DFT results

| Crystal | System | Method | NH2 displacement along the outward normal at t = 7.01 fs [angstrom] | NH2 displacement along the outward normal at t = 15.56 fs [angstrom] | NH2 displacement along the outward normal at t = 27.56 fs [angstrom] | NH2 displacement along the outward normal at t = 42.56 fs [angstrom] | NH2 displacement along the outward normal at t = 60.56 fs [angstrom] |
|---|---|---|---|---|---|---|---|
| β-Si3N4(10-10) with 4.5 NH2 and 4.5 NH per nm² | recoil ejection of NH2 from the surface, kick along the outward normal to the group NH2 as a whole, which has 1 N-Si bond to the surface and whose N lies 0.52 Å below the highest atom, 1.32 nm² cell at 0 K, one trajectory after a recoil of 5.418 eV | r²SCAN molecular dynamics | 0.53 | 1.04 | 1.55 | 2.03 | 2.53 |